Computed values

When trigonal B3PAsSb in P3m1 is calculated with PBE+D3, the conduction-band effective mass is 0.32 mₑ.
When monoclinic ordered Ga1.5Al0.5BN3 in Cm is calculated with LDA, the conduction-band effective mass is 0.40 mₑ.
When monoclinic SnSi11 in Cm ([001] axis strained uniaxially by -1.5%) is calculated with GFN1-xTB (tight binding), the conduction-band effective mass is 0.40 mₑ.
When Al2B2N3As in Pmm2 (at 6 GPa) is calculated with rev-vdW-DF2, the conduction-band effective mass is 0.19 mₑ.
We ran PBE+D3(BJ) on monoclinic ordered Ge0.25Si0.75O2 in C2 (+1% equibiaxial strain in (001)) and found that its conduction-band effective mass is 0.61 mₑ.
When tetragonal ordered Hf0.75Zr0.25O2 in I-42m (at the lattice parameters of Hf3TiO8) is calculated with GGA-PBEsol, the conduction-band effective mass is 0.86 mₑ.
When monoclinic lithium niobate (LiNbO3) in C2/m ([010] axis strained uniaxially by +0.5%) is calculated with r2SCAN+rVV10 (remark: doubtful), the conduction-band effective mass is 1.34 mₑ.
We ran PBE+D3(BJ) on trigonal ordered In0.25Ga0.75Te in P3m1 (remark: doubtful: the gap is so narrow that the bands may be inverted) and found that its conduction-band effective mass is 0.35 mₑ.
We ran PBE+D3(BJ) on orthorhombic Sn3ZnO4 in Fmm2 and found that its conduction-band effective mass is 0.32 mₑ.
We ran r2SCAN+rVV10 on monoclinic HfSi3O8 in C2 and found that its conduction-band effective mass is 0.61 mₑ.
When rhombohedral CaAl2SnO6 in R32 (at 5 GPa) is calculated with GGA-PBEsol, the conduction-band effective mass is 0.31 mₑ.
We ran GGA-PBE on rhombohedral ordered Cd0.5Zn0.5S in R3m ([0001] axis strained uniaxially by -0.8%) and found that its conduction-band effective mass is 0.15 mₑ.
When trigonal PbMgSe2 in P3m1 (at 2 GPa) is calculated with LAK, the conduction-band effective mass is 0.47 mₑ.
We ran rev-vdW-DF2 on monoclinic PbGe3Se4 in Pm (+3% equibiaxial strain in (001)) and found that its conduction-band effective mass is 0.31 mₑ.
We ran LDA on GeSi2O6 in C2 (+1.6% uniaxial strain along [001]) and found that its conduction-band effective mass is 0.59 mₑ.
We ran PBE+D3(BJ) on hexagonal B4N3P in P-6m2 and found that its conduction-band effective mass is 0.07 mₑ.
We ran GGA-PBEsol on tetragonal tungsten triselenide (WSe3) in P4/ncc and found that its conduction-band effective mass is 0.32 mₑ.
When orthorhombic antimony selenide (Sb2Se3) in Pnma (-4.5% uniaxial deformation along [001], cell otherwise fixed) is calculated with PBE+D3(BJ) (remark: doubtful: the k-points may have missed a band edge, or a crossing of bands), the conduction-band effective mass is 0.14 mₑ. Experimentally, unstrained Sb2Se3 (Pnma) has an electron mass of 2.2 m_e.
We ran r²SCAN on cuprite (cuprous oxide) (-1.2% equibiaxial strain in (110)) and found that its conduction-band effective mass is 0.94 mₑ. In the lab, unstrained Cu2O (cuprite, Pn-3m) shows an electron mass of 0.99 m_e (polaron mass, uncorrected).
We ran vdW-DF on tetragonal magnesium titanate (MgTiO3) in P4mm (remark: doubtful) and found that its conduction-band effective mass is 1.14 mₑ.
When rutile germanium dioxide in P42/mnm is calculated with PBEsol+U, the conduction-band effective mass is 0.23 mₑ.
When triclinic H2TeO3 in P1 (at 10 GPa) is calculated with AM05, the conduction-band effective mass is 0.69 mₑ.
When orthorhombic manganese sulfide (MnS) in Cmc21 (+1.5% uniaxial deformation along [100], cell otherwise fixed) is calculated with GGA-PBEsol (remark: doubtful), the conduction-band effective mass is 2.17 mₑ.
When orthorhombic Be2ZnF6 in C222 (+0.8% equibiaxial strain in (001)) is calculated with r²SCAN, the conduction-band effective mass is 0.77 mₑ.
When chalcopyrite MgSiN2 in I-42d (+1% uniaxial strain along [001], other dimensions held) is calculated with GGA-PBEsol, the conduction-band effective mass is 0.42 mₑ.
When cubic cesium tin bromide ([110] axis strained uniaxially by -2%) is calculated with GGA-PBE, the conduction-band effective mass is 0.14 mₑ.
When orthorhombic Sc2In3AlN6 in Amm2 ([010] axis strained uniaxially by +3%) is calculated with revTPSS, the conduction-band effective mass is 0.17 mₑ.
When trigonal Mg2CdZn3Se6 in P3m1 (+1% biaxial strain parallel to (11-20), zero out-of-plane strain) is calculated with WC, the conduction-band effective mass is 0.11 mₑ.
We ran GGA-PBEsol on YNbO4 in P-4m2 (remark: doubtful) and found that its conduction-band effective mass is 0.60 mₑ.
We ran GGA-PBE on rhombohedral LiSbSe2 in R-3m and found that its conduction-band effective mass is 0.18 mₑ.
We ran LDA on hexagonal tungsten disulfide (WS2) in P63/mmc (+3.6% equibiaxial strain in (0001)) and found that its conduction-band effective mass is 0.41 mₑ.
When trigonal ordered W0.25Mo0.75Se1.25Te0.75 in P3m1 is calculated with LDA (remark: doubtful), the conduction-band effective mass is 0.71 mₑ.